Simulation summary

compound  space group  functional  result
RbCu2ICl2  P21/m  r2SCAN+rVV10  volume 26 Å³ per atom
LaCuZnGe2  I-4m2  r2SCAN meta-GGA  permittivity at 633 nm (ε1) 4.2; permittivity at 633 nm (ε2) 21